Computed values

TaNiRhCu (I-4m2) was studied in r2SCAN, where its imaginary part of the dielectric constant due to interband transitions at 0.5 eV equals 5.9, its imaginary part of the dielectric constant due to interband transitions at 0.75 eV equals 7.6, its imaginary part of the dielectric constant due to interband transitions at 1 eV equals 21, its imaginary part of the dielectric constant due to interband transitions at 1.25 eV equals 36, its imaginary part of the dielectric constant due to interband transitions at 1.5 eV equals 28 and its imaginary part of the dielectric constant due to interband transitions at 2 eV equals 26.
tetragonal YSc2Zr2 (P4/mbm, tetragonal) was studied in r2SCAN, where its imaginary part of the dielectric constant due to interband transitions at 3 eV equals 14 and its imaginary part of the dielectric constant due to interband transitions at 5 eV equals 5.6.
Within r2SCAN, hexagonal SrLa5Al3 (P63/mcm, hexagonal) is found to have an imaginary part of the dielectric constant due to interband transitions at 3 eV of 8.3 and an imaginary part of the dielectric constant due to interband transitions at 5 eV of 4.7.
Within r2SCAN, tetragonal La2Pd4AgGa3 (P-4m2, tetragonal) is found to have an imaginary part of the dielectric constant due to interband transitions at 3 eV of 7.9 and an imaginary part of the dielectric constant due to interband transitions at 5 eV of 6.1.
Within r2SCAN, orthorhombic MgCoAl3 (Pnma, orthorhombic) is found to have an imaginary part of the dielectric constant due to interband transitions at 0.5 eV of 75, an imaginary part of the dielectric constant due to interband transitions at 0.75 eV of 56, an imaginary part of the dielectric constant due to interband transitions at 1 eV of 53, an imaginary part of the dielectric constant due to interband transitions at 1.25 eV of 35, an imaginary part of the dielectric constant due to interband transitions at 1.5 eV of 26 and an imaginary part of the dielectric constant due to interband transitions at 2 eV of 23.
Within r2SCAN, trigonal YPdPt2Ge2 (P-3m1, trigonal) is found to have an imaginary part of the dielectric constant due to interband transitions at 3 eV of 8.8 and an imaginary part of the dielectric constant due to interband transitions at 5 eV of 8.2.
Within r2SCAN, Y2NiB10 (Pbam) is found to have an imaginary part of the dielectric constant due to interband transitions at 0.5 eV of 40, an imaginary part of the dielectric constant due to interband transitions at 0.75 eV of 24, an imaginary part of the dielectric constant due to interband transitions at 1 eV of 19, an imaginary part of the dielectric constant due to interband transitions at 1.25 eV of 13, an imaginary part of the dielectric constant due to interband transitions at 1.5 eV of 11 and an imaginary part of the dielectric constant due to interband transitions at 2 eV of 14.
tetragonal Sr2Rh6As5 (I4/mmm, tetragonal) was studied in r2SCAN, where its imaginary part of the dielectric constant due to interband transitions at 3 eV equals 11 and its imaginary part of the dielectric constant due to interband transitions at 5 eV equals 8.5.
tetragonal Rh4Ir (I4/m, tetragonal) was studied in r2SCAN, where its imaginary part of the dielectric constant due to interband transitions at 0.5 eV equals 124, its imaginary part of the dielectric constant due to interband transitions at 0.75 eV equals 69, its imaginary part of the dielectric constant due to interband transitions at 1 eV equals 57, its imaginary part of the dielectric constant due to interband transitions at 1.25 eV equals 54, its imaginary part of the dielectric constant due to interband transitions at 1.5 eV equals 49 and its imaginary part of the dielectric constant due to interband transitions at 2 eV equals 34.
Within r2SCAN, orthorhombic WNi6Ir (Fmmm, orthorhombic) is found to have an imaginary part of the dielectric constant due to interband transitions at 3 eV of 18 and an imaginary part of the dielectric constant due to interband transitions at 5 eV of 7.4.
La6Sb3P2Se (C2/m) was studied in r2SCAN+rVV10, where its imaginary part of the dielectric constant due to interband transitions at 0.5 eV equals 0.39, its imaginary part of the dielectric constant due to interband transitions at 0.75 eV equals 0.25, its imaginary part of the dielectric constant due to interband transitions at 1 eV equals 1.1, its imaginary part of the dielectric constant due to interband transitions at 1.25 eV equals 4.1, its imaginary part of the dielectric constant due to interband transitions at 1.5 eV equals 8.1 and its imaginary part of the dielectric constant due to interband transitions at 2 eV equals 7.5.
hexagonal Hf5Ge3N (P63/mcm, hexagonal) was studied in r2SCAN, where its imaginary part of the dielectric constant due to interband transitions at 3 eV equals 17 and its imaginary part of the dielectric constant due to interband transitions at 5 eV equals 12.
tetragonal KCrBrCl2 (P4/mmm, tetragonal) was studied in r2SCAN+U+rVV10, where its imaginary part of the dielectric constant due to interband transitions at 0.5 eV equals 4.9, its imaginary part of the dielectric constant due to interband transitions at 0.75 eV equals 4.3, its imaginary part of the dielectric constant due to interband transitions at 1 eV equals 5.7, its imaginary part of the dielectric constant due to interband transitions at 1.25 eV equals 1.7, its imaginary part of the dielectric constant due to interband transitions at 1.5 eV equals 0.50 and its imaginary part of the dielectric constant due to interband transitions at 2 eV equals 0.12.
Within r2SCAN, rhombohedral Ca6Al7 (R-3m, rhombohedral) is found to have an imaginary part of the dielectric constant due to interband transitions at 3 eV of 9.1 and an imaginary part of the dielectric constant due to interband transitions at 5 eV of 4.0.
Ag8Zn (I4/mmm) was studied in r2SCAN, where its imaginary part of the dielectric constant due to interband transitions at 3 eV equals 0.45 and its imaginary part of the dielectric constant due to interband transitions at 5 eV equals 3.7.
Within r2SCAN, tetragonal ScTi2Ru3 (P4/mmm, tetragonal) is found to have an imaginary part of the dielectric constant due to interband transitions at 0.5 eV of 26, an imaginary part of the dielectric constant due to interband transitions at 0.75 eV of 15, an imaginary part of the dielectric constant due to interband transitions at 1 eV of 6.8, an imaginary part of the dielectric constant due to interband transitions at 1.25 eV of 7.4, an imaginary part of the dielectric constant due to interband transitions at 1.5 eV of 16 and an imaginary part of the dielectric constant due to interband transitions at 2 eV of 35.
hexagonal MgTaB4 (P6/mmm, hexagonal) was studied in r2SCAN, where its imaginary part of the dielectric constant due to interband transitions at 3 eV equals 10 and its imaginary part of the dielectric constant due to interband transitions at 5 eV equals 9.5.
HfTa5Mo6 (Immm) was studied in r2SCAN, where its imaginary part of the dielectric constant due to interband transitions at 3 eV equals 19 and its imaginary part of the dielectric constant due to interband transitions at 5 eV equals 17.
tetragonal CaZr2Pt2 (I4/mmm, tetragonal) was studied in r2SCAN, where its imaginary part of the dielectric constant due to interband transitions at 3 eV equals 7.4 and its imaginary part of the dielectric constant due to interband transitions at 5 eV equals 11.
Within r2SCAN, CaCuAgGe2 (I-4m2) is found to have an imaginary part of the dielectric constant due to interband transitions at 3 eV of 13 and an imaginary part of the dielectric constant due to interband transitions at 5 eV of 7.0.
Within r2SCAN, monoclinic Y2AuGe (P21/m, monoclinic) is found to have an imaginary part of the dielectric constant due to interband transitions at 0.5 eV of 34, an imaginary part of the dielectric constant due to interband transitions at 0.75 eV of 16, an imaginary part of the dielectric constant due to interband transitions at 1 eV of 13, an imaginary part of the dielectric constant due to interband transitions at 1.25 eV of 16, an imaginary part of the dielectric constant due to interband transitions at 1.5 eV of 20 and an imaginary part of the dielectric constant due to interband transitions at 2 eV of 17.
Within r2SCAN, hexagonal ordered LaPdSb0.5As0.5 (P-6m2, hexagonal) is found to have an imaginary part of the dielectric constant due to interband transitions at 3 eV of 12 and an imaginary part of the dielectric constant due to interband transitions at 5 eV of 7.7.
Within r2SCAN, hexagonal Y3IrAl3GeSi (P-6, hexagonal) is found to have an imaginary part of the dielectric constant due to interband transitions at 0.5 eV of 16, an imaginary part of the dielectric constant due to interband transitions at 0.75 eV of 5.6, an imaginary part of the dielectric constant due to interband transitions at 1 eV of 7.2, an imaginary part of the dielectric constant due to interband transitions at 1.25 eV of 14, an imaginary part of the dielectric constant due to interband transitions at 1.5 eV of 18 and an imaginary part of the dielectric constant due to interband transitions at 2 eV of 19.
Within r2SCAN, hexagonal CaFe6Ge6 (P6/mmm, hexagonal) is found to have an imaginary part of the dielectric constant due to interband transitions at 0.5 eV of 57, an imaginary part of the dielectric constant due to interband transitions at 0.75 eV of 48, an imaginary part of the dielectric constant due to interband transitions at 1 eV of 35, an imaginary part of the dielectric constant due to interband transitions at 1.25 eV of 29, an imaginary part of the dielectric constant due to interband transitions at 1.5 eV of 27 and an imaginary part of the dielectric constant due to interband transitions at 2 eV of 21.
Within r2SCAN, TaRh2Pt (P4/mmm) is found to have an imaginary part of the dielectric constant due to interband transitions at 0.5 eV of 8.9, an imaginary part of the dielectric constant due to interband transitions at 0.75 eV of 26, an imaginary part of the dielectric constant due to interband transitions at 1 eV of 35, an imaginary part of the dielectric constant due to interband transitions at 1.25 eV of 36, an imaginary part of the dielectric constant due to interband transitions at 1.5 eV of 26 and an imaginary part of the dielectric constant due to interband transitions at 2 eV of 40.
orthorhombic Ba3Ga4Sn4 (Immm, orthorhombic) was studied in r2SCAN, where its imaginary part of the dielectric constant due to interband transitions at 3 eV equals 15 and its imaginary part of the dielectric constant due to interband transitions at 5 eV equals 6.3.
trigonal Zr2Ni6Ga (P-3m1, trigonal) was studied in r2SCAN, where its imaginary part of the dielectric constant due to interband transitions at 0.5 eV equals 77, its imaginary part of the dielectric constant due to interband transitions at 0.75 eV equals 55, its imaginary part of the dielectric constant due to interband transitions at 1 eV equals 40, its imaginary part of the dielectric constant due to interband transitions at 1.25 eV equals 35, its imaginary part of the dielectric constant due to interband transitions at 1.5 eV equals 35 and its imaginary part of the dielectric constant due to interband transitions at 2 eV equals 25.
trigonal BaLaPt2As2 (P-3m1, trigonal) was studied in r2SCAN, where its imaginary part of the dielectric constant due to interband transitions at 0.5 eV equals 12, its imaginary part of the dielectric constant due to interband transitions at 0.75 eV equals 15, its imaginary part of the dielectric constant due to interband transitions at 1 eV equals 21, its imaginary part of the dielectric constant due to interband transitions at 1.25 eV equals 20, its imaginary part of the dielectric constant due to interband transitions at 1.5 eV equals 18 and its imaginary part of the dielectric constant due to interband transitions at 2 eV equals 8.2.
Within r2SCAN+rVV10, SrTe3 (P4/mmm) is found to have an imaginary part of the dielectric constant due to interband transitions at 3 eV of 1.2 and an imaginary part of the dielectric constant due to interband transitions at 5 eV of 3.9.
Within r2SCAN, orthorhombic Ce2Ru2Pb (Cmmm, orthorhombic) is found to have an imaginary part of the dielectric constant due to interband transitions at 0.5 eV of 53, an imaginary part of the dielectric constant due to interband transitions at 0.75 eV of 34, an imaginary part of the dielectric constant due to interband transitions at 1 eV of 32, an imaginary part of the dielectric constant due to interband transitions at 1.25 eV of 35, an imaginary part of the dielectric constant due to interband transitions at 1.5 eV of 38 and an imaginary part of the dielectric constant due to interband transitions at 2 eV of 32.
Within r2SCAN, orthorhombic CaY2Se3 (Immm, orthorhombic) is found to have an imaginary part of the dielectric constant due to interband transitions at 3 eV of 0.93 and an imaginary part of the dielectric constant due to interband transitions at 5 eV of 6.8.
tetragonal HfRuIr2 (P4/mmm, tetragonal) was studied in r2SCAN, where its imaginary part of the dielectric constant due to interband transitions at 0.5 eV equals 59, its imaginary part of the dielectric constant due to interband transitions at 0.75 eV equals 49, its imaginary part of the dielectric constant due to interband transitions at 1 eV equals 40, its imaginary part of the dielectric constant due to interband transitions at 1.25 eV equals 40, its imaginary part of the dielectric constant due to interband transitions at 1.5 eV equals 25 and its imaginary part of the dielectric constant due to interband transitions at 2 eV equals 22.